Calculated properties

compound, symmetry, case, functional, remark, energy of formation [eV per atom]
TiNb3C2As2, #156, -, BEEF-vdW, doubtful: it includes the strain energy of another functional's geometry, -0.7
SnGe8C, #160, -, r²SCAN+rVV10, doubtful: it includes the strain energy of another functional's geometry, 0.3
ZnCdSn2As4, #1, -, vdW-DF3-opt1, doubtful: it includes the strain energy of another functional's geometry, -0.1
NiCu4, I4/mmm, -, r²SCAN+rVV10, doubtful: it includes the strain energy of another functional's geometry, 0.0
Mg2ZnS2Te, #36, -, PBEsol, -, -1.0
Y3AgZn2, #123, -, MS-B86bl, doubtful: it includes the strain energy of another functional's geometry, -0.4
Sr2Cu3Ga4Ge, #115, -, r²SCAN+SOC, doubtful: it includes the strain energy of another functional's geometry, -0.4
Sc3VRu4, #123, -, PBEsol, -, -0.5
Cd3HgBeSTe4, #6, -, HSE06, -, -0.5
Mg2InPN4, #31, -, PET-OMat-S (machine-learned potential), -, -0.7
MgHf4Zr5, #123, -, HSE06, doubtful: it includes the strain energy of another functional's geometry, 0.1
AgSeO3, #11, "2D form, 1-layer", rVV10, -, -0.5
Ag6GeSO8, I41/amd, -, MACE-MPA-0 (machine-learned potential), -, -0.9
LaScIn, #129, -, HSE06, doubtful: it includes the strain energy of another functional's geometry, -0.4
Hf4O, #43, -, SOGGA, doubtful: it includes the strain energy of another functional's geometry, -1.2
Ba3ScAlO6, Cmcm, -, PBEsol, -, -3.0
stage-2 lithiated graphite (LiC12), -, "2D form, 1-layer", r²SCAN+D3(BJ), -, -0.1
Cs2GeCl5I, I4mm, -, PET-OMat-S (machine-learned potential), -, -1.5
CuSbSF2, #63, -, rSCAN, doubtful: it includes the strain energy of another functional's geometry, -1.3
ScNiCu, #107, -, HSE06, doubtful: it includes the strain energy of another functional's geometry, -0.3
Mn4Fe3RuNi4Ga4, #215, -, LDA, -, -0.1
Mg3Ir2RhGa3, #189, -, LDA, doubtful: it includes the strain energy of another functional's geometry, -0.5
SrCaPdGa, Amm2, -, PBEsol, -, -0.5
Ag4In2SbAsSe8, #8, -, HSE06, -, -0.3